Calculated properties

Calculations on an intermetallic TaZrCu(100) slab (I4mm) (7.2 Å thin film) with DFT (PBEsol) yield a calculated band gap of 0.00 eV. Calculations on neutral Zn on the vanadium site (Zn_V) in intermetallic VZn₃ (Pm3̄m) (32 atoms per supercell) with DFT (PBEsol) yield a mean outward relaxation of the nearest neighbours around the defect of 0.017 Å and a largest displacement magnitude among host-lattice atoms of 0.017 Å. Calculations on a PdSeS(010) slab (Pca2₁) (17.1 Å thin film) with SCAN yield a work function of 5.18 eV. With RPBE, we obtain for the (110) surface of Co2ZnSn (P4/mmm) (4.3 Å film) a magnetic moment per atom of 0.65 μB per atom.